First-principles data

SiMe3(OMe) adsorbed on bare Ru(0001), molecularly adsorbed at 0.99 per nm² / r²SCAN+rVV10 / shortest interfacial O-Ru bond, adsorbate O to substrate Ru 2.33 Å / largest Si-O bond length change upon adsorption 0.045 Å / largest C-H bond length change upon adsorption 0.027 Å / largest C-O bond length change upon adsorption 0.022 Å